Simulation summary

[PBEsol+DMFT] NbVSe4 (R3m), 1 + 1 superlattice: largest lasting moment of a d shell in the paramagnet = 0.681 μB, largest instantaneous moment of a d shell = 1.913 μB, mass enhancement of the quasiparticles = 1.524
[PBEsol+DMFT] HfVSe2S2 (P3m1), 4 + 4 superlattice: largest lasting moment of a d shell in the paramagnet = 1.086 μB, largest instantaneous moment of a d shell = 1.986 μB, mass enhancement of the quasiparticles = 1.945
[PBEsol+DMFT] CoPtZr4 (I422, No. 97): largest lasting moment of a d shell in the paramagnet = 0.215 μB, largest instantaneous moment of a d shell = 1.452 μB, mass enhancement of the quasiparticles = 1.080
[PBEsol+DMFT] CoIrNiPtCu6 (Pm), 1 + 1 superlattice: largest lasting moment of a d shell in the paramagnet = 0.950 μB, largest instantaneous moment of a d shell = 1.650 μB, mass enhancement of the quasiparticles = 1.861
[PBEsol+DMFT] GeHfRu (P-6m2, No. 187): largest lasting moment of a d shell in the paramagnet = 0.043 μB, largest instantaneous moment of a d shell = 1.473 μB, mass enhancement of the quasiparticles = 1.059
[PBEsol+DMFT] Mo3Si2W3 (R32, No. 155), 1:1 superlattice: largest lasting moment of a d shell in the paramagnet = 0.085 μB, largest instantaneous moment of a d shell = 1.720 μB, mass enhancement of the quasiparticles = 1.046
[PBEsol+DMFT] Co3Pt (P4/mmm, No. 123): largest lasting moment of a d shell in the paramagnet = 0.992 μB, largest instantaneous moment of a d shell = 1.698 μB, mass enhancement of the quasiparticles = 2.609
[PBEsol+DMFT] AuNiPt8Ru2 (Pmm2, No. 25), 1:1 superlattice: largest lasting moment of a d shell in the paramagnet = 0.437 μB, largest instantaneous moment of a d shell = 1.666 μB, mass enhancement of the quasiparticles = 1.270
[PBEsol+DMFT] O4PdPtZn2 (R-3m, No. 166), 2:2 superlattice: largest lasting moment of a d shell in the paramagnet = 0.056 μB, largest instantaneous moment of a d shell = 0.840 μB, mass enhancement of the quasiparticles = 1.029
[PBEsol+DMFT] NbO6RuSr2 (Fm-3m, No. 225): largest lasting moment of a d shell in the paramagnet = 0.796 μB, largest instantaneous moment of a d shell = 1.406 μB, mass enhancement of the quasiparticles = 2.794
[PBEsol+DMFT] MoPdPt (Imm2, No. 44): largest lasting moment of a d shell in the paramagnet = 0.143 μB, largest instantaneous moment of a d shell = 1.810 μB, mass enhancement of the quasiparticles = 1.116
[PBEsol+DMFT] Ni3Sn (Pmmn, No. 59): largest lasting moment of a d shell in the paramagnet = 0.118 μB, largest instantaneous moment of a d shell = 0.985 μB, mass enhancement of the quasiparticles = 1.538
[PBEsol+DMFT] As2MnP2Ru (P2/m, No. 10), 1:1 superlattice: largest lasting moment of a d shell in the paramagnet = 1.278 μB, largest instantaneous moment of a d shell = 2.185 μB, mass enhancement of the quasiparticles = 2.598
[PBEsol+DMFT] CoRh2W (Ama2, No. 40): largest lasting moment of a d shell in the paramagnet = 0.377 μB, largest instantaneous moment of a d shell = 1.525 μB, mass enhancement of the quasiparticles = 1.425
[PBEsol+DMFT] Co3Cu (Imm2, No. 44): largest lasting moment of a d shell in the paramagnet = 0.806 μB, largest instantaneous moment of a d shell = 1.602 μB, mass enhancement of the quasiparticles = 2.248
[PBEsol+DMFT] Ga2LaPd2Sc (P-3m1, No. 164): largest lasting moment of a d shell in the paramagnet = 0.017 μB, largest instantaneous moment of a d shell = 0.770 μB, mass enhancement of the quasiparticles = 1.005
[PBEsol+DMFT] TiWSi2O8 (Imm2), 1 + 1 superlattice: largest lasting moment of a d shell in the paramagnet = 0.925 μB, largest instantaneous moment of a d shell = 1.445 μB
[PBEsol+DMFT] SrRhNiBiSb (P4/nmm), 1 + 1 superlattice: largest lasting moment of a d shell in the paramagnet = 0.123 μB, largest instantaneous moment of a d shell = 1.132 μB, mass enhancement of the quasiparticles = 1.174
[PBEsol+DMFT] ruthenium dinitride (Pnnm, No. 58): largest lasting moment of a d shell in the paramagnet = 0.156 μB, largest instantaneous moment of a d shell = 1.468 μB, mass enhancement of the quasiparticles = 1.197
[PBEsol+DMFT] Au2MnRhS4 (P2/c, No. 13), 2:2 superlattice: largest lasting moment of a d shell in the paramagnet = 2.481 μB, largest instantaneous moment of a d shell = 2.821 μB
[PBEsol+DMFT] Co2CrIn (Fm-3m, No. 225): largest lasting moment of a d shell in the paramagnet = 2.993 μB, largest instantaneous moment of a d shell = 3.372 μB
[PBEsol+DMFT] A15 niobium-three-tin (Pm-3n, No. 223): largest lasting moment of a d shell in the paramagnet = 0.161 μB, largest instantaneous moment of a d shell = 1.746 μB, mass enhancement of the quasiparticles = 1.137
[PBEsol+DMFT] Fe2Ni2TaZn (Imm2, No. 44), 1:1 superlattice: largest lasting moment of a d shell in the paramagnet = 0.823 μB, largest instantaneous moment of a d shell = 1.924 μB, mass enhancement of the quasiparticles = 1.826
[PBEsol+DMFT] AlGaV6 (Pm-3, No. 200), 1:1 superlattice: largest lasting moment of a d shell in the paramagnet = 0.461 μB, largest instantaneous moment of a d shell = 1.931 μB, mass enhancement of the quasiparticles = 1.417
[PBEsol+DMFT] HfTiCSi (Pm): largest lasting moment of a d shell in the paramagnet = 0.076 μB, largest instantaneous moment of a d shell = 1.568 μB, mass enhancement of the quasiparticles = 1.070
[PBEsol+DMFT] GeNi3Te2, two-dimensional structure, bilayer, 0° twist, Te atop Te: largest lasting moment of a d shell in the paramagnet = 0.079 μB, largest instantaneous moment of a d shell = 0.991 μB, mass enhancement of the quasiparticles = 1.246
[PBEsol+DMFT] Ru3V (Pm-3m, No. 221): largest lasting moment of a d shell in the paramagnet = 0.134 μB, largest instantaneous moment of a d shell = 1.836 μB, mass enhancement of the quasiparticles = 1.226
[PBEsol+DMFT] AsErPPd (P4/nmm, No. 129): largest lasting moment of a d shell in the paramagnet = 0.038 μB, largest instantaneous moment of a d shell = 0.783 μB, mass enhancement of the quasiparticles = 1.022
[PBEsol+DMFT] FeZr2 (I4/mmm, No. 139): largest lasting moment of a d shell in the paramagnet = 0.625 μB, largest instantaneous moment of a d shell = 1.770 μB, mass enhancement of the quasiparticles = 1.594
[PBEsol+DMFT] Co3Ni (P4/mmm, No. 123): largest lasting moment of a d shell in the paramagnet = 0.805 μB, largest instantaneous moment of a d shell = 1.616 μB, mass enhancement of the quasiparticles = 2.197
[PBEsol+DMFT] nickel(IV) oxide, two-dimensional structure: largest lasting moment of a d shell in the paramagnet = 0.000 μB, largest instantaneous moment of a d shell = 1.191 μB
[PBEsol+DMFT] Li2MnBr2Cl2 (Pmm2), 2 + 2 superlattice: largest lasting moment of a d shell in the paramagnet = 4.858 μB, largest instantaneous moment of a d shell = 4.872 μB